Boltzmann equation in r²SCAN, with O's mass set to 1 gives Al2Y4O (I4/mmm) (temperature: 300, grain: 20, mass of: O, mass: 1.0) (remark: without scattering by electrons; metallic, and in good metals electrons carry most of the heat; the lattice part leaves out scattering by electrons, so may be too high) a phonon thermal conductivity along the b axis at room temperature from r²SCAN Boltzmann transport calculations with the mass of one atomic species modified of 4.49 W/(m K), a lattice thermal conductivity along the c axis at room temperature (BTE, r2SCAN, one element's mass modified) of 1.67 W/(m K) and a direction-averaged κL (20 nm grains, 300 K, r²SCAN phonon BTE, one element's mass changed) of 1.39 W/(m K).